DFT results

| compound | symmetry | system | functional | remark | result |
|---|---|---|---|---|---|
| Rh3Pt7 | C2/m, monoclinic | (100) surface, 20.6-Å-thick slab | DFT (PBEsol) | - | surface formation energy 2.50 J/m² |
| YZr3N4 | Pm-3m | - | optB88-vdW | - | electronic density of states near the Fermi level (within about 0.4 eV) 0.304 states/eV per atom |
| Zn8S4Se3Te | Pmm2, orthorhombic | neutral Se vacancy defect (site 1 of 2), supercell size: 32 atoms | hybrid DFT (HSE06) | - | mean radial shift ⟨Δr⟩ of the defect's first neighbours (negative if inward) -0.183 Å; largest displacement of a host atom 0.706 Å |
| Hf8B3C5 | I4/mmm, tetragonal | - | DFT (r2SCAN) | - | electronic density of states near the Fermi level (within about 0.4 eV) 0.312 states/eV per atom |
| MgLaPd2Al | P4/nmm | (100) surface, 12.8 Å film | DFT (r2SCAN) | - | mean NN distance 2.671 Å; extent of the slab's atomic coordinates along the surface normal 11.05 Å; shortest interatomic distance 2.451 Å |
| Ti2TaGe2 | P4/mbm | - | DFT (PBEsol) | - | electronic density of states near the Fermi level (within about 0.4 eV) 0.487 states/eV per atom; Hill shear modulus 102.9 GPa; Hill Young's modulus E_H 255.8 GPa; elastic constant C11 323.6 GPa; elastic constant C12 113.2 GPa; elastic constant C13 102.8 GPa |
| KI2 | C2/m, monoclinic | - | DFT (PBEsol) | doubtful | unit cell dimension b 5.162 Å; angle between the a and c axes of the conventional cell 110.4 ° |
| V2Pd3 | Cmcm | - | MEAM (force field) | - | cell volume per atom 14.4 A^3/atom |